Crystal  Symmetry  System  Functional  Remark  Result
Ba2MnS3  Pnma  temperature: 300, mass of: S, mass: 127.6  Boltzmann equation in r2SCAN+rVV10, with S's mass set to 127.6  without scattering by spins  directionally averaged κ<sub>L</sub> at 300 K from the r2SCAN phonon BTE with one element's mass altered 1.99 W m⁻¹ K⁻¹; r2SCAN Boltzmann-transport lattice thermal conductivity κ<sub>l</sub> along the best-conducting direction at 300 K after mass substitution on one element 2.89 W m⁻¹ K⁻¹; r2SCAN BTE phonon thermal conductivity κ<sub>ph</sub> in the direction of poorest heat conduction at 300 K, with one element assigned a different mass 1.46 W m⁻¹ K⁻¹; ratio of maximum to minimum directional lattice thermal conductivity at 300 K from the Boltzmann transport equation with r2SCAN and an altered atomic mass for one element 1.98; direction-averaged κ<sub>L</sub> at 300 K without isotope scattering (r2SCAN phonon BTE, modified atomic mass for one element) 2.01 W m⁻¹ K⁻¹; lattice thermal conductivity along the a axis at 300 K from the Boltzmann transport equation in r2SCAN with the atomic mass of one element changed 1.62 W m⁻¹ K⁻¹
Sc4GeTe3  C2/m  (101) surface  DFT-r2SCAN  -  WF 3.47 eV